With PBEsol, we obtain for rhodochrosite (MnCO3) (space group R-3c) (-0.5% uniaxial strain along [11-20]) an a-axis length of 4.746 Å, a lattice parameter c of 15.43 Å, a crystallographic density D_x of 3.818 g cm⁻³, a mean distance to the closest neighbouring atom of 1.466 Å, a shortest Mn–neighbor distance in the first coordination shell of 2.159 Å and a first-shell Mn bond distance (max.) of 2.167 Å. Measurements on unstrained MnCO3 (rhodochrosite, R-3c) find a = 4.74, c = 15.54 Å and a density of 3.7 g/cm³ (at STP).